Calculated properties

With PET-OMAD-S (machine-learned potential), we obtain for a neutral Se interstitial (Se_i) in monoclinic ordered PbSe0.375Te0.625 (P2/m) (32-atom cell, chemical potentials of the pure elements) a ΔE_f of 1.4 eV. Calculations on a neutral S-on-Ag antisite in AgCuPS4 (I-4) (35-atom cell, from the pure elements) with r2SCAN yield a ΔE_f of 1.6 eV.